Computed values

According to DFT-LDA, PtGe3Ni2Si3 in Amm2 has a computed band gap of 0.0 eV. According to GGA-PBEsol, tetragonal CuNiO2 in #98 has a computed band gap of 0.0 eV. Experimentally, CuNiO2 (phase not stated) has a band gap of 2.4 eV (sol-gel film, grain size 115 nm). At the HSEsol level, orthorhombic Ni5In3 in #65 ((010) in-plane biaxial strain of -1.6%) shows a computed band gap of 0.0 eV. According to GGA-PBEsol, URe2 in P63/mmc (+1% uniaxial strain along [0001]) has a computed band gap of 0.0 eV. According to r²SCAN, Fe4Sn5Si3 in C2 (on the lattice of Fe4Si3Ge5) has a computed band gap of 0.0 eV. According to PBEsol+DMFT, orthorhombic FePdNi in #44 has a computed band gap of 0.0 eV. According to r2SCAN+D4, orthorhombic C4H9NS3 in #19 has a computed band gap of 1.9 eV. At the HSE level, cubic CoPt7 in #225 shows a computed band gap of 0.0 eV. At the HSE level, orthorhombic PbS2 in #62 shows a computed band gap of 1.0 eV. At the GGA-PBEsol level, NaCl-type ZnS shows a computed band gap of 0.0 eV. Experiment gives ZnS (phase not stated) a band gap of 3.54 eV (bulk). At the HSE level, cubic ZrTiIr6 in #225 shows a computed band gap of 0.0 eV. At the HISS level, orthorhombic CaMg3La2Ni4 in #21 shows a computed band gap of 0.0 eV. At the HSE level, monoclinic Li2HgSiSe4 in #5 shows a computed band gap of 2.9 eV. At the HSE level, triclinic Cd2Hg2Te3S in #1 shows a computed band gap of 0.7 eV. At the HSE level, rhombohedral BaTiH4 in #166 shows a computed band gap of 0.0 eV. At the HSEsol level, rhombohedral ThBi in #166 (+2% [0001] uniaxial strain) shows a computed band gap of 0.0 eV.